Computed values

According to HSE, orthorhombic Y₂WO₆ (P2₁2₁2₁) has a computed band gap of 4.82 eV.
At the r2SCAN0 level, Ba15Hf16SnO48 (I4mm) shows a computed band gap of 5.54 eV.